crystal & space group & theory & shear modulus [GPa] & Young's modulus [GPa] \\
\hline
CsY$_{10}$Ni$_{8}$Bi$_{8}$Te$_{4}$ & Pm, no. 6 & r2SCAN+rVV10 & 25 & 64 \\
Ga$_{2}$GeTe$_{2}$ & P-3m1, no. 164 & r2SCAN+rVV10 & 20 & 48 \\
PdGe$_{7}$V$_{16}$O$_{48}$ & P-1, no. 2 & r2SCAN+U & 89 & 230 \\
LaPS & Pnma & r2SCAN+rVV10 & 46 & 114 \\
potarite (PdHg) & - & DFT-r2SCAN & 36 & 100 \\
Pb7GdTh8SeCl47 & P1 & r2SCAN+rVV10 & 12 & 31 \\
HgBe$_{3}$I$_{6}$ & R-3, no. 148 & r2SCAN+rVV10 & 10 & 25 \\
TlBi$_{6}$FeGe$_{4}$Te$_{18}$ & P-3m1, no. 164 & r2SCAN+rVV10 & 9 & 23 \\
CsSc$_{12}$Si$_{2}$Te$_{12}$ & P2/m, no. 10 & r2SCAN+rVV10 & 35 & 86 \\
CdZnP$_{4}$ & P4$_{1}$, no. 76 & r2SCAN+rVV10 & 37 & 94 \\
CsRbNi$_{9}$In$_{11}$ & P-3m1, no. 164 & r2SCAN+rVV10 & 30 & 73 \\
Re3OsAl4Si4 & P4mm & DFT-r2SCAN & 149 & 366 \\